Formula & Space group & Theory & Bader volume averaged over Ta sites [Å3] & Bader volume averaged over Cu sites [Å3] & Bader volume averaged over Zn sites [Å3] \\
\hline
TaCu2Zn3 & P4/mmm & r2SCAN & 16.6 & 12.7 & 13.0 \\